DFT results

[r2SCAN] Ti10Al3Sb3 (P-62m): electronic DOS at the Fermi energy = 0.62 per eV per atom
[r2SCAN] Sr2Cu3Al6 (P-62m): electronic DOS at the Fermi energy = 0.34 per eV per atom
[r2SCAN] MgZn (Pnma): electronic DOS at the Fermi energy = 0.27 per eV per atom
[r2SCAN+rVV10] La2YZrAs4 (P2/m): electronic DOS at the Fermi energy = 0.25 per eV per atom
[r2SCAN] Sc2GaSi2 (P4/mbm): electronic DOS at the Fermi energy = 0.29 per eV per atom
[r2SCAN] Ba8RhPdAu2 (P2/m): electronic DOS at the Fermi energy = 0.47 per eV per atom
[r2SCAN] Y3Pd5 (P-62m): electronic DOS at the Fermi energy = 0.49 per eV per atom
[r2SCAN] Y3ZrNi8 (R3m): electronic DOS at the Fermi energy = 0.54 per eV per atom
[r2SCAN+U+rVV10] Rb3Cr2SnBr9 (P-3m1): electronic DOS at the Fermi energy = 0.093 per eV per atom
[r2SCAN] In5Sb (Amm2): electronic DOS at the Fermi energy = 0.37 per eV per atom
[r2SCAN] YNiPdIn (F-43m): electronic DOS at the Fermi energy = 0.55 per eV per atom
[r2SCAN] YSc2Ga (Cmcm): electronic DOS at the Fermi energy = 0.75 per eV per atom